Computed values

| Formula | System | Method | Remark | Ga 2p3/2 binding energy shift relative to the substrate peak [eV] |
|---|---|---|---|---|
| non-crystalline InGaZnO4 carrying 6.9 OH per nm² of surface | Ga atom (in Cl2Ga; bonded to 2 Cl, and to 2 O of the surface) of reacted GaCl3 (split into Cl2Ga (on O) and Cl (on Zn)), 0.86 nm⁻² coverage | HSE06 ΔSCF on r2SCAN+rVV10 geometries | its lab check passed, but had no case like this; one small patch, and a learned potential made the glass; the surface is metastable, as it has a lower form; other products may be lower | 1.72 |